Simulation summary

Si dangling bond (backed by three O) with added NH2 near the interface of SiO2 on Si0.75Ge0.25(110) strained to Si, 4.3 Å from interface 2 on the amorphous SiO2 side; HISS (remark: one site in one model; the site was built around H, so may be tight; a lower structure may be missing; not checked against measurements); passivation reaction energy (negative if exothermic) exchanging atoms with N2 molecules and H2 molecules (Fermi level at mid-gap of Si0.75Ge0.25): -3.53 eV; passivation reaction energy (negative if exothermic) from NH3, releasing 1/2 H2 (Fermi level at mid-gap of Si0.75Ge0.25): -2.30 eV
V_O + NH complex near the a-HfO2/a-SiO2 interface, 5.5 Å from interface 1 on the amorphous SiO2 side; DFT (r2SCAN) (remark: one site in one model; not checked against measurements); passivation reaction energy (negative if exothermic) exchanging atoms with N2 molecules and H2 molecules (Fermi level at mid-gap of amorphous HfO2): -1.33 eV; passivation reaction energy (negative if exothermic) from NH3, releasing H2 (Fermi level at mid-gap of amorphous HfO2): -0.34 eV
V_O + NH complex near the a-Al2O3/a-In3GaZn2O8 interface, 0.4 Å from interface 1 on the amorphous In3GaZn2O8 side; hybrid DFT (HSE06) (remark: one site in one model; a lower structure may be missing; the passivant doesn't stay bonded at the defect; includes a wider rearrangement of the stack; an unsure charge correction; not checked against measurements); passivation reaction energy (negative if exothermic) exchanging atoms with N2 molecules and H2 molecules (Fermi level at mid-gap of amorphous In3GaZn2O8): 0.58 eV; passivation reaction energy (negative if exothermic) from NH3, releasing H2 (Fermi level at mid-gap of amorphous In3GaZn2O8): 1.69 eV
interfacial S-vacancy–NH complex at the a-HfO2/1L-WS2 interface, distance to interface 1 = 1.5 Å, in 1L-WS2; r²SCAN+rVV10 (remark: one site in one model; the passivant doesn't stay bonded at the defect; includes a wider rearrangement of the stack; not checked against measurements); passivation reaction energy (negative if exothermic) exchanging atoms with N2 molecules and H2 molecules (Fermi level at mid-gap of monolayer WS2): -3.45 eV; passivation reaction energy (negative if exothermic) from NH3, releasing H2 (Fermi level at mid-gap of monolayer WS2): -2.46 eV